Computed values

compound; space group; case; method; remark; result
one Re atom on free-standing graphene with a 21.8° tilt boundary of pentagons and heptagons; -; where it lands; r²SCAN+rVV10; this method missed its lab check; distance from the sheet's mid-plane 2.22 Å
amorphous In-Ga-Zn-O (In:Ga:Zn = 2:3:1); -; "O atom (bonded to 1 In, 1 Ga and 1 Zn; to 1 In, 2 Ga and 1 Zn without the defect; 3.30 Å from the defect) at an O vacancy (charge +2; the missing O was bonded to 2 Ga and 1 Zn; nearest metals Zn at 1.6 Å, Ga at 2.4 Å, Ga at 2.7 Å, Zn at 3.5 Å and Ga at 3.5 Å)"; r2SCAN; "not checked against measurements; a learned potential made the glass; without the cell's charged background, about 0.2 eV higher per unit of positive charge; with the core hole its sign may differ"; "initial-state O 1s binding-energy shift (relative to its element's mean in the defect-free film) -0.17 eV; initial-state O 1s binding-energy shift (relative to the same atom without the defect) -0.49 eV"
Al(C2H5)Cl2 adsorbed on Al-terminated RuAl(100); -; -; r²SCAN+rVV10//rev-vdW-DF2; the same calculation in rev-vdW-DF2 missed its lab check; "adsorption energy (negative if bound) -2.38 eV; formation energy (against Al(s), CH4(g), HCl(g) and H2(g)) -3.05 eV"
Lu-doped wurtzite AlN with Lu on 33.3% of cation sites; -; (0001) film, ε_xx = ε_yy = 0%, single SQS cell (Al32Lu16N48); PBEsol; not checked against measurements; "lattice constant a 3.317 Å; lattice constant c 5.101 Å"
0.5 ML O(3-fold hollow)/Mo(110)-(2×1); -; "O atom (in OH; bonded to H, and to 3 Mo of the surface) of the adsorbed product of the step H2O → OH* + H* (H2O dissociates at a bond to H), adsorbate coverage of 0.89 per nm²"; r²SCAN+rVV10; the product may have lower forms; "bond length O-H 0.97 Å; shortest bond length O-Mo (to the surface) 2.10 Å; longest bond length O-Mo (to the surface) 2.25 Å; height above the adsorbate-free surface's top heavy atom 0.3 Å"
CHCNCH* → CHCNC* + H* on Al/Ir-terminated IrAl(110); -; -; RPBE//rev-vdW-DF2; not checked against measurements; reaction energy (each species adsorbed separately) 0.13 eV
SiC; No. 186; interstitial Na at the triple Shockley stacking fault (5,3) on (0001), 4H polytype, Zhdanov notation read towards the Si face, charge state +1; PBEsol on rescaled r²SCAN geometries (VASP); "not checked against measurements; uncertain by about 0.01 eV from the potential step across the fault"; segregation energy (on the lowest site in or beside the fault, negative if bound, from the side of the polar fault on which the guest's energy is lower) 0.189 eV
zinc-blende BAs; -; N dopant on an As site, -1 charge state, 1 unpaired spin, N displaced from the lattice site on relaxation, without phonon-carrier scattering; PBEsol (partly with r²SCAN force constants) + T-matrix and Boltzmann transport; "the same calculation in r2SCAN missed its lab check on dopants that give free carriers; leaves out scattering by the defect's spin or reorientation; from a small supercell, whose images affect the defect strongly"; "threshold defect concentration (lowering the lattice thermal conductivity at 300 K by 10%) 5.8e+17 cm⁻³; threshold defect concentration (lowering the lattice thermal conductivity at 300 K by 50%) 5.9e+18 cm⁻³"
Y2Pt; Pnma; r2SCAN structure, axes b < a < c; r²SCAN + spin-orbit coupling + Boltzmann transport with a constant mean free path; not checked against measurements; "transverse orbital magnetoresistance Δρ/ρ (averaged over three axes, with field times mean free path at 100 T nm) 2.1 %; transverse orbital magnetoresistance Δρ/ρ (averaged over three axes, with field times mean free path at 1000 T nm) 52 %; longitudinal orbital magnetoresistance Δρ/ρ (averaged over three axes, with field times mean free path at 100 T nm) 0.68 %; longitudinal orbital magnetoresistance Δρ/ρ (averaged over three axes, with field times mean free path at 1000 T nm) 14 %"
Co2B; I4/mcm; -; rev-vdW-DF2; not checked against measurements; formation energy -0.24 eV per atom
the gas-phase dissociative ionization e⁻ + MoCl → Mo + Cl⁺ + 2 e⁻; -; -; ωB97M-V//ωB97X-D3(BJ); not checked against measurements; thermochemical threshold energy at 0 K 16.83 eV
bare amorphous InGaZnO4; -; "surface O atom (bonded to Ga, Zn and In, and to Zr of the adsorbate; 1.7 Å below the adsorbate-free surface's top heavy atom) beside intact adsorbed Zr(NMe2)4, coverage 0.86 per nm²"; r²SCAN+rVV10; "one small patch, and a learned potential made the glass; partly dissociated, with a bond stretched by over 18%"; "bond length O-Ga 1.94 Å; bond length O-Zn 1.98 Å; bond length O-In 2.27 Å; bond length O-Zr (to the adsorbate) 2.29 Å"
F–Si bond scission of SiF* to F* + Si* over Rh(111); -; -; harmonic transition-state theory on rev-vdW-DF2; this method missed its lab check on barriers; "log10 of the forward rate constant in s⁻¹ (200 °C) -7.4; log10 of the forward rate constant in s⁻¹ (300 °C) -3.8; log10 of the forward rate constant in s⁻¹ (400 °C) -1.3; log10 of the backward rate constant in s⁻¹ (300 °C, per site at unit coverages) 11.4"
gas-phase dissociation Sn(SiMe3)Cl3⁺ → Sn(SiMe3)Cl2⁺ + Cl; -; -; ωB97M-V//ωB97X-D3(BJ); not checked against measurements; dissociation energy at 0 K 1.64 eV
methylated amorphous SiO2 as a model for SiOCH, with 2.8 Si–CH3 nm⁻² and 1.4 OH nm⁻²; -; "reaction [C2H3O2]* + MoCl5 → Cl* + [C2H3O2]MoCl4 at a full inhibitor layer of acetic acid (bound by AcOH + OH* → C2H3O2* + H2O; 0.7 per nm²), 10 Pa gas pressure, 1.45 nm² cell"; transition-state theory on r²SCAN+rVV10; "not checked against measurements; from a constrained structure, not a true saddle; one patch of a glass that a learned potential made; the slab may have a lower form; with estimated vibrations"; "Arrhenius activation energy of the reaction from the adsorbed state (400 °C) 1.09 eV; log10 of the prefactor of the reaction from the adsorbed state in s⁻¹ (400 °C) 11.8; log10 of the rate constant of the reaction from the adsorbed state in s⁻¹ (400 °C) 3.6; log10 of the reverse rate constant in s⁻¹ (400 °C) 6.8; log10 of the reaction probability per collision (400 °C) -10.3"
amorphous indium zinc oxide with an atomic In:Zn ratio of 1:2; -; "O vacancy holding one H (charge 0; as H on metal; the missing O was bonded to 1 In and 3 Zn; nearest metals Zn at 2.0 Å, Zn at 2.2 Å, Zn at 2.3 Å, In at 2.4 Å and Zn at 2.7 Å)"; HSE06; "not checked against measurements; a learned potential made the glass; it may ionize in a larger cell"; energy relative to the mean of the two neighbouring charge states (positive if this form is never stable) 0.43 eV